DFT results

We ran r²SCAN on BCu₃O₅ (space group P2₁/c) and found that its spacing between the uppermost valence band and the next one of like spin is 0.01 eV. We ran r²SCAN+U on CrF₃ (space group Fd3̄m) and found that its spacing between the uppermost valence band and the next one of like spin is 0.00 eV.